Relaxed structures from a DFT study of Ru(dmbd) adsorbed on Ru/Si-terminated CsCl-type RuSi(110) precovered with 14.4 Si per nm²

They can include metastable forms and reference structures, such as a clean host or a free molecule. Learned potentials proposed many of the starting structures, and made any amorphous part.

A slab (C6H10Ru33Si46), relaxed in rev-vdW-DF2 with the first 32 atoms held:
95
Lattice="10.1525 0 0 -3.3842 9.5719 0 0 0 27.5" pbc="T T F"
Ru 0.846 1.196 6
Si 3.384 1.196 6
Ru 5.922 1.196 6
Si 8.46 1.196 6
Si 0 3.59 6
Ru 2.538 3.59 6
Si 5.076 3.59 6
Ru 7.614 3.59 6
Ru -0.846 5.982 6
Si 1.692 5.982 6
Ru 4.23 5.982 6
Si 6.768 5.982 6
Si -1.692 8.375 6
Ru 0.846 8.375 6
Si 3.384 8.375 6
Ru 5.922 8.375 6
Si 0 0 8.072
Ru 2.538 0 8.072
Si 5.076 0 8.072
Ru 7.614 0 8.072
Ru -0.846 2.393 8.072
Si 1.692 2.393 8.072
Ru 4.23 2.393 8.072
Si 6.768 2.393 8.072
Si -1.692 4.786 8.072
Ru 0.846 4.786 8.072
Si 3.384 4.786 8.072
Ru 5.922 4.786 8.072
Ru -2.538 7.179 8.072
Si 0 7.179 8.072
Ru 2.538 7.179 8.072
Si 5.076 7.179 8.072
Ru 0.842 1.198 10.111
Si 3.379 1.21 10.116
Ru 5.932 1.178 10.142
Si 5.099 3.562 10.125
Ru 7.627 3.58 10.082
Ru -0.826 5.979 10.139
Si 6.803 5.968 10.124
Si -1.705 8.376 10.114
Ru 0.844 8.378 10.133
Si 8.455 1.189 10.158
Si 0.006 3.595 10.156
Ru 2.505 3.632 10.179
Si 1.701 6 10.235
Ru 4.234 5.979 10.179
Si 3.369 8.362 10.238
Ru 5.871 8.391 10.182
Ru 9.276 2.415 12.137
Ru 2.476 0.047 12.159
Si 5.027 0.02 12.181
Si 1.7 2.397 12.192
Ru 4.218 2.368 12.17
Si 6.79 2.379 12.175
Si 3.533 4.742 12.18
Ru 6.013 4.722 12.166
Si -1.672 4.768 12.172
Si 5.177 7.05 12.17
Ru -2.511 7.198 12.173
Si -0.033 7.221 12.164
Si -3.381 9.566 12.183
Ru 2.397 7.275 12.313
Ru 7.52 0.056 12.398
Ru 0.765 4.85 12.385
Si 3.629 0.71 14.226
Si 2.568 5.183 14.208
Si 4.395 7.796 14.179
Si -1.153 8.297 14.229
Si 9.434 0.797 14.342
Si 0.684 2.772 14.353
Si 5.838 3.411 14.364
Si 7.189 5.334 14.364
Si 3.514 3.016 14.512
Si -0.654 4.681 14.538
Si 6.769 7.663 14.497
Si 7.196 1.437 14.552
Si 0.54 6.666 14.572
Si 2.334 9.231 14.605
Ru 2.618 7.102 15.554
H 4.763 5.538 16.845
C 3.764 5.914 17.082
C 1.235 6.969 17.334
H 0.243 7.431 17.337
H 5.777 7.625 17.345
H 3.066 5.15 17.431
C 3.662 7.269 17.525
H 4.818 9.121 17.459
H 1.237 5.917 17.626
C 2.339 7.826 17.647
H 4.506 0.028 17.734
H 6.253 0.372 17.728
C 4.894 8.083 17.813
C 2.101 9.246 18.088
H 5.074 8.11 18.902
H 2.093 9.296 19.191

A slab (C6H10Ru33Si46), relaxed in rev-vdW-DF2 with the first 32 atoms held:
95
Lattice="10.1525 0 0 -3.3842 9.5719 0 0 0 27.5" pbc="T T F"
Ru 0.846 1.196 6
Si 3.384 1.196 6
Ru 5.922 1.196 6
Si 8.46 1.196 6
Si 0 3.59 6
Ru 2.538 3.59 6
Si 5.076 3.59 6
Ru 7.614 3.59 6
Ru -0.846 5.982 6
Si 1.692 5.982 6
Ru 4.23 5.982 6
Si 6.768 5.982 6
Si -1.692 8.375 6
Ru 0.846 8.375 6
Si 3.384 8.375 6
Ru 5.922 8.375 6
Si 0 0 8.072
Ru 2.538 0 8.072
Si 5.076 0 8.072
Ru 7.614 0 8.072
Ru -0.846 2.393 8.072
Si 1.692 2.393 8.072
Ru 4.23 2.393 8.072
Si 6.768 2.393 8.072
Si -1.692 4.786 8.072
Ru 0.846 4.786 8.072
Si 3.384 4.786 8.072
Ru 5.922 4.786 8.072
Ru -2.538 7.179 8.072
Si 0 7.179 8.072
Ru 2.538 7.179 8.072
Si 5.076 7.179 8.072
Ru 0.841 1.191 10.146
Si 3.394 1.244 10.148
Si -0.007 3.548 10.14
Ru 7.64 3.543 10.138
Ru 2.533 3.6 10.104
Si 5.115 3.638 10.117
Ru -0.848 5.969 10.14
Si 1.661 5.956 10.139
Ru 4.239 5.995 10.139
Si -1.68 8.393 10.146
Ru 0.803 8.391 10.13
Ru 5.908 1.186 10.179
Si 8.437 1.154 10.207
Si 6.812 6.021 10.169
Si 3.373 8.352 10.185
Ru 5.904 8.385 10.164
Si -1.626 4.731 12.142
Si 1.729 9.455 12.136
Ru 2.611 0.161 12.25
Si 1.666 2.406 12.183
Si 6.736 2.403 12.191
Ru 4.24 2.607 12.188
Ru 0.794 4.649 12.2
Ru 6.043 4.831 12.177
Si 3.404 4.858 12.156
Ru 2.409 7.073 12.176
Si 5.106 7.126 12.219
Ru -2.445 7.283 12.217
Si -3.339 9.549 12.215
Ru 9.233 2.221 12.282
Si -0.004 7.191 12.251
Ru 4.123 9.415 12.325
Si 4.071 1.113 13.997
Si 3.837 3.795 14.419
Si -0.11 5.422 14.415
Si 7.667 5.644 14.378
Si 3.316 6.211 14.375
Si 0.179 1.585 14.539
Si 7.885 1.943 14.453
Si 1.345 3.614 14.521
Si 6.267 3.791 14.476
Si 4.759 8.086 14.487
Si 1.245 7.363 14.611
Si 7.12 7.854 14.573
Si -1.356 9.465 14.747
Si 6.449 0.097 14.759
Ru 0.926 9.367 15.863
H 4.084 2.347 17.365
C 3.942 1.277 17.536
H 0.161 7.04 17.465
H 6.443 2.17 17.59
C 0.262 8.123 17.58
H 3.665 8.054 17.644
H 7.282 0.602 17.695
H 2.508 6.704 17.725
C 5.1 0.503 17.821
C 1.571 8.634 17.846
H 2.956 1.003 17.913
H -0.626 8.61 17.988
C 6.423 1.178 18.065
C 2.729 7.711 18.108
H 6.563 1.328 19.15
H 2.905 7.624 19.194

A slab (C6H10Ru33Si46), relaxed in rev-vdW-DF2 with the first 32 atoms held:
95
Lattice="10.1525 0 0 -3.3842 9.5719 0 0 0 27.5" pbc="T T F"
Ru 0.846 1.196 6
Si 3.384 1.196 6
Ru 5.922 1.196 6
Si 8.46 1.196 6
Si 0 3.59 6
Ru 2.538 3.59 6
Si 5.076 3.59 6
Ru 7.614 3.59 6
Ru -0.846 5.982 6
Si 1.692 5.982 6
Ru 4.23 5.982 6
Si 6.768 5.982 6
Si -1.692 8.375 6
Ru 0.846 8.375 6
Si 3.384 8.375 6
Ru 5.922 8.375 6
Si 0 0 8.072
Ru 2.538 0 8.072
Si 5.076 0 8.072
Ru 7.614 0 8.072
Ru -0.846 2.393 8.072
Si 1.692 2.393 8.072
Ru 4.23 2.393 8.072
Si 6.768 2.393 8.072
Si -1.692 4.786 8.072
Ru 0.846 4.786 8.072
Si 3.384 4.786 8.072
Ru 5.922 4.786 8.072
Ru -2.538 7.179 8.072
Si 0 7.179 8.072
Ru 2.538 7.179 8.072
Si 5.076 7.179 8.072
Ru 0.837 1.195 10.118
Si 3.405 1.227 10.104
Ru 5.931 1.179 10.136
Ru 2.524 3.597 10.12
Si 5.082 3.616 10.138
Ru 7.579 3.616 10.139
Ru -0.84 5.978 10.128
Si -1.681 8.396 10.115
Ru 0.87 8.358 10.142
Si 8.447 1.172 10.159
Si -0.024 3.559 10.157
Si 1.696 5.977 10.2
Ru 4.249 5.974 10.203
Si 6.796 6.007 10.166
Si 3.379 8.353 10.182
Ru 5.899 8.392 10.159
Ru 2.585 0.107 12.133
Si 6.73 2.425 12.128
Si 0.024 7.161 12.145
Ru 9.165 2.309 12.175
Si 1.688 2.361 12.155
Ru 4.279 2.454 12.164
Ru 0.76 4.668 12.201
Si 3.284 4.699 12.186
Si -1.681 4.762 12.173
Si 5.172 7.183 12.177
Ru -2.433 7.268 12.167
Si 1.699 9.55 12.165
Si 0.084 0.028 12.274
Ru 5.986 4.86 12.348
Ru 2.472 7.075 12.312
Ru 4.15 9.5 12.296
Si 3.849 0.854 14.207
Si 4.127 5.71 14.178
Si -0.845 8.377 14.226
Si 7.59 1.599 14.311
Si 4.872 8.216 14.335
Si -0.256 1.081 14.449
Si 1.058 3.075 14.394
Si 3.563 3.241 14.449
Si 5.994 3.438 14.434
Si -0.314 4.938 14.465
Si 7.43 5.317 14.467
Si 1.005 6.874 14.451
Si 2.626 9.405 14.526
Si 7.133 7.644 14.553
Ru 3.072 7.319 15.579
H 1.781 5.005 16.88
C 2.517 5.779 17.11
C 4.335 7.79 17.337
H 5.041 8.626 17.299
H -0.053 6.467 17.368
H 3.466 5.394 17.491
C 2.015 7.052 17.534
H 0.178 8.231 17.456
H 4.986 0.246 17.642
C 2.971 8.119 17.643
H 6.715 0.668 17.682
H 4.778 6.849 17.672
C 0.553 7.264 17.821
C 2.582 9.517 18.037
H 0.382 7.228 18.911
H 5.923 0.025 19.138

A slab (C6H10Ru33Si46), relaxed in rev-vdW-DF2 with the first 32 atoms held:
95
Lattice="10.1525 0 0 -3.3842 9.5719 0 0 0 27.5" pbc="T T F"
Ru 0.846 1.196 6
Si 3.384 1.196 6
Ru 5.922 1.196 6
Si 8.46 1.196 6
Si 0 3.59 6
Ru 2.538 3.59 6
Si 5.076 3.59 6
Ru 7.614 3.59 6
Ru -0.846 5.982 6
Si 1.692 5.982 6
Ru 4.23 5.982 6
Si 6.768 5.982 6
Si -1.692 8.375 6
Ru 0.846 8.375 6
Si 3.384 8.375 6
Ru 5.922 8.375 6
Si 0 0 8.072
Ru 2.538 0 8.072
Si 5.076 0 8.072
Ru 7.614 0 8.072
Ru -0.846 2.393 8.072
Si 1.692 2.393 8.072
Ru 4.23 2.393 8.072
Si 6.768 2.393 8.072
Si -1.692 4.786 8.072
Ru 0.846 4.786 8.072
Si 3.384 4.786 8.072
Ru 5.922 4.786 8.072
Ru -2.538 7.179 8.072
Si 0 7.179 8.072
Ru 2.538 7.179 8.072
Si 5.076 7.179 8.072
Ru 0.845 1.187 10.145
Si 3.405 1.24 10.129
Si -0.024 3.541 10.142
Ru 2.537 3.593 10.113
Si 5.105 3.635 10.116
Ru 7.616 3.572 10.118
Si 1.663 5.944 10.144
Ru -0.849 5.971 10.141
Ru 4.235 5.99 10.143
Si -1.681 8.396 10.139
Ru 0.817 8.38 10.133
Si 8.43 1.147 10.19
Ru 5.912 1.185 10.167
Si 6.812 6.026 10.163
Si 3.367 8.34 10.193
Ru 5.914 8.384 10.166
Ru 2.623 0.151 12.232
Ru 9.169 2.258 12.218
Si 1.661 2.368 12.172
Si 6.718 2.427 12.153
Ru 4.27 2.563 12.193
Ru 0.774 4.614 12.194
Si -1.645 4.743 12.156
Si 3.403 4.818 12.16
Ru 6.028 4.866 12.191
Ru 2.397 7.038 12.196
Si 5.111 7.141 12.202
Si 0.007 7.164 12.24
Ru -2.418 7.311 12.231
Si 1.728 9.484 12.159
Si 0.05 0.016 12.294
Ru 4.122 9.401 12.301
Si 3.968 1.139 14.094
Si 7.743 1.963 14.401
Si -0.202 5.255 14.421
Si 7.572 5.704 14.364
Si 3.295 6.101 14.374
Si -0.103 1.353 14.486
Si 1.186 3.367 14.477
Si 3.742 3.664 14.453
Si 6.18 3.822 14.478
Si 4.703 7.998 14.48
Si -0.872 8.816 14.496
Si 1.208 7.181 14.575
Si 7.082 8.022 14.554
Si 6.449 0.049 14.729
Ru 0.992 9.223 15.86
H 4.561 2.172 17.331
C 4.737 1.109 17.512
H 2.204 1.912 17.517
H 1.876 6.893 17.454
H 1.42 0.316 17.605
H -0.463 6.489 17.624
H -1.663 7.801 17.649
C 1.743 7.973 17.56
C 3.596 0.299 17.806
C 0.416 8.441 17.829
H 5.718 0.881 17.933
C 2.242 0.926 18.003
H 2.621 8.492 17.951
C -0.705 7.466 18.069
H 2.056 1.08 19.081
H -0.846 7.311 19.152

A slab (C6H10Ru33Si46), relaxed in rev-vdW-DF2 with the first 32 atoms held:
95
Lattice="10.1525 0 0 -3.3842 9.5719 0 0 0 27.5" pbc="T T F"
Ru 0.846 1.196 6
Si 3.384 1.196 6
Ru 5.922 1.196 6
Si 8.46 1.196 6
Si 0 3.59 6
Ru 2.538 3.59 6
Si 5.076 3.59 6
Ru 7.614 3.59 6
Ru -0.846 5.982 6
Si 1.692 5.982 6
Ru 4.23 5.982 6
Si 6.768 5.982 6
Si -1.692 8.375 6
Ru 0.846 8.375 6
Si 3.384 8.375 6
Ru 5.922 8.375 6
Si 0 0 8.072
Ru 2.538 0 8.072
Si 5.076 0 8.072
Ru 7.614 0 8.072
Ru -0.846 2.393 8.072
Si 1.692 2.393 8.072
Ru 4.23 2.393 8.072
Si 6.768 2.393 8.072
Si -1.692 4.786 8.072
Ru 0.846 4.786 8.072
Si 3.384 4.786 8.072
Ru 5.922 4.786 8.072
Ru -2.538 7.179 8.072
Si 0 7.179 8.072
Ru 2.538 7.179 8.072
Si 5.076 7.179 8.072
Ru 0.846 1.189 10.149
Si 3.403 1.241 10.135
Si -0.023 3.543 10.145
Ru 2.539 3.591 10.12
Si 5.104 3.633 10.121
Ru 7.617 3.571 10.118
Ru -0.848 5.97 10.14
Ru 4.232 5.99 10.145
Si -1.678 8.397 10.137
Ru 0.819 8.377 10.13
Si 8.43 1.148 10.188
Ru 5.91 1.189 10.164
Si 1.661 5.945 10.151
Si 6.812 6.026 10.158
Si 3.364 8.336 10.184
Ru 5.916 8.384 10.155
Ru 2.629 0.147 12.232
Ru 9.163 2.256 12.225
Si 1.665 2.368 12.18
Si 6.721 2.433 12.153
Ru 4.277 2.557 12.207
Ru 0.773 4.617 12.198
Si -1.645 4.748 12.158
Si 3.405 4.816 12.165
Ru 6.029 4.868 12.188
Ru 2.397 7.039 12.202
Si 5.119 7.141 12.198
Ru -2.425 7.309 12.215
Si 1.717 9.496 12.152
Si 0.044 0.015 12.285
Si 0.008 7.175 12.259
Ru 4.119 9.392 12.274
Si 3.959 1.166 14.138
Si 7.738 1.981 14.413
Si -0.201 5.261 14.425
Si 7.577 5.738 14.357
Si 3.301 6.102 14.374
Si -0.112 1.356 14.487
Si 1.184 3.367 14.481
Si 3.741 3.665 14.473
Si 6.182 3.849 14.479
Si 4.713 7.997 14.47
Si 7.103 8.08 14.532
Si -0.832 8.829 14.514
Si 6.434 0.042 14.617
Si 1.223 7.182 14.612
Ru 1.037 9.229 15.87
H 5.764 1.803 17.344
C 5.046 0.999 17.523
H -0.805 7.658 17.494
H 7.628 0.337 17.611
H 2.673 6.525 17.638
H 4.047 8.14 17.563
C -0.116 8.5 17.606
H 0.958 6.054 17.682
C 1.263 8.18 17.842
C 2.194 9.271 17.808
H 4.105 1.332 17.969
C 3.669 9.066 18.02
C 1.697 6.761 18.085
H -0.569 9.386 18.06
H 3.88 9.013 19.103
H 1.773 6.577 19.172
